Crystal; Symmetry; System; Theory; Result
W6RhNi; Pm-3; -; MS-B86bl; DOS near EF (about ±0.2 eV) 1.101 states/eV per atom
rhombohedral In3Al2N2P3; R3m; +2.4% uniaxial strain along [1-100], other dimensions held; N12-SX; calculated bandgap 0.00 eV